Computed values

Ti4ZnAl3 in P4/mmm by r2SCAN -> plasma frequency 3.80 eV, rms Fermi velocity 3.91 ×10⁵ m/s, resistivity times mean free path 14.2 ×10⁻¹⁶ Ω m², lowest plasma frequency 2.28 eV, highest plasma frequency 4.37 eV, resistivity times mean free path along best axis 10.9 ×10⁻¹⁶ Ω m²
Zn₄Cu₈Ba in I4/mmm, tetragonal by r2SCAN -> nearest neighbours (Zn–Zn) 2.43 Å, nearest neighbours (Cu–Cu) 2.48 Å, nearest neighbours (Ba–Cu) 3.21 Å
PuBe₂RbCl₈ in R3̄, rhombohedral by r²SCAN+rVV10 -> distance to the next valence band of its spin 0.20 eV, distance to the valence top of the other spin 1.20 eV
RhSF in P2₁/c, monoclinic by r2SCAN -> volume 14.4 Å³/atom
Au₂PdTe₆ in P3̄1m, trigonal by r²SCAN+rVV10 -> absorption of a small sphere in water (400 to 700 nm) 15 μm²/μm³, absorption of a small sphere in water (700 to 1350 nm) 1.8 μm²/μm³
Cu₂BaSi₂ in I4/mmm, tetragonal by r2SCAN -> mean Bader charge (Ba) 1.20 e, mean Bader charge (Cu) -0.17 e, mean Bader charge (Si) -0.42 e
RuCoP in P4/nmm, tetragonal, 99Ru Mössbauer effect by r2SCAN -> isomer shift against Ru metal (Ru) -0.65 mm/s, quadrupole coupling (Ru) -0.86 mm/s, field gradient Vzz (Ru) -11.1 ×10²¹ V/m², field gradient's asymmetry (Ru) 0.00
PdCu4Ag in F-43m by r2SCAN -> mean Bader charge (Pd) -0.24 e, mean Bader charge (Cu) 0.05 e, mean Bader charge (Ag) 0.06 e
NaLiReCl6 in P-31c by HSE06 -> computed least direct gap 3.05 eV
AlCr₃B₄ in Pmmm, orthorhombic by r2SCAN -> interband ε2 (0.5 eV) 68, interband ε2 (0.75 eV) 62, interband ε2 (1 eV) 35, interband ε2 (1.25 eV) 29, interband ε2 (1.5 eV) 27, interband ε2 (2 eV) 19
Ag₂Ba₃Te₄ in C2/m, monoclinic by r²SCAN+rVV10 -> elastic constant (C11) 48.5 GPa, elastic constant (C12) 27.0 GPa, elastic constant (C13) 27.0 GPa, elastic constant (C22) 64.4 GPa, elastic constant (C23) 15.8 GPa, elastic constant (C33) 68.4 GPa
Ga₅AgSe₄S₄ in P4̄2m, tetragonal by r2SCAN -> electron mass (in the ab plane) 0.22 m_e, electron mass (along c) 0.24 m_e
C₃H₄N₄Na₂O₇ in C2/c, monoclinic by r²SCAN+rVV10 -> mean Bader charge (Na) 0.90 e, mean Bader charge (C) 0.92 e, mean Bader charge (O) -0.88 e, mean Bader charge (N) -0.22 e, mean Bader charge (H) 0.62 e
Ta2NbAu2 in I4/mmm by r2SCAN -> elastic constant (C11) 269 GPa, elastic constant (C12) 189 GPa, elastic constant (C13) 153 GPa, elastic constant (C33) 300 GPa, elastic constant (C44) 73.1 GPa, elastic constant (C66) 111 GPa
Ir₄MgSc₃ in R3̄m, rhombohedral by r2SCAN -> plasma frequency 6.14 eV, rms Fermi velocity 8.20 ×10⁵ m/s, resistivity times mean free path 11.2 ×10⁻¹⁶ Ω m², lowest plasma frequency 6.08 eV, highest plasma frequency 6.27 eV, resistivity times mean free path along best axis 10.8 ×10⁻¹⁶ Ω m²
IrLiCl₆ in C2, monoclinic by HSE06 -> computed least direct gap 0.91 eV